Simulation summary

compound & symmetry & system & functional & result \\
\hline
C4H12Br6O4Ta2 & P-1 & at 1.5 GPa & HSE12+SOC & calculated E$_{g}$^dir 3.917 eV \\
ThSF$_{2}$ & #59 & - & SCAN & calculated E$_{g}$^dir 3.079 eV \\
Cs4RbAuO2Se & P4/mmm & - & HSEsol & calculated E$_{g}$^dir 2.321 eV \\
MgAl2SnO6 & P-3m1 & - & HSE06+D3 & calculated E$_{g}$^dir 1.652 eV; shear modulus (VRH average) 57.88 GPa; isotropic Young's modulus in the Voigt–Reuss–Hill (VRH) scheme 140.8 GPa; C$_{11}$ 323.2 GPa; C$_{12}$ 107.1 GPa; C$_{13}$ 33.54 GPa \\